Calculated properties

| Crystal | Space group | Case | Theory | Result |
|---|---|---|---|---|
| WTiGe2 | Pmm2 | -1.5% uniaxial strain along [001] | GGA-PBEsol | V/N 15.3 Å^3/atom |
| WMoN2 | Pmm2 | +1% biaxial strain in the (001) plane | GGA-PBEsol | density of states within about 0.2 eV of the Fermi energy 0.517 states/eV per atom; Fermi velocity averaged over the Fermi surface 5.505 10⁵ m/s; elastic strain energy 4.858 meV per atom; average in-plane stress (tensile positive) 7.909 GPa |
| PtPdTe4 | P21/c | - | DFT-LDA | enthalpy of formation -0.25 eV atom⁻¹ |
| TaAl | P4/mmm | - | GGA-PBEsol | density of states within about 0.2 eV of the Fermi energy 0.360 states/eV per atom; total energy with respect to the CuPt structure type -161.2 meV per atom |
| hexagonal palladium silicide | - | - | r²SCAN | density of states within about 0.2 eV of the Fermi energy 0.194 states/eV per atom |
| ZnTiO3 | C2/m | - | PBE+D3(BJ) | mean Ti-site bond distance (CN = 6) 2.002 angstrom |
| ZrTiO4 (zirconium titanate) | I-4m2 | -1.5% uniaxial strain along [001] | rigid-ion Morse (force field) | elastic strain energy 1.758 meV per atom; uniaxial stress σ (positive in tension) -2.925 GPa |
| Pb4Zr2Sb2O13 | Imm2 | -1.2% uniaxial strain along [100] | rSCAN | electron effective mass m* 0.36 m₀ |